Formula, Symmetry, Theory, E_f [eV/atom]
orthorhombic CuScO3, Pnma, r²SCAN, -2.2